When InZnTiNb (space group #99) is calculated with HISS, the minimum optical phonon frequency ω_min at the Γ point (imaginary modes negative) is 108.0 cm^-1.

We ran BLYP on cubic HfSrO3 (space group #221) (under an applied pressure of 10 GPa) and found that its minimum optical phonon frequency ω_min at the Γ point (imaginary modes negative) is 45.86 cm^-1, its mean electronic dielectric constant ε∞ is 4.261, its mean long-wavelength refractive index is 2.064 and its birefringence Δn (ne − no) is 0.000.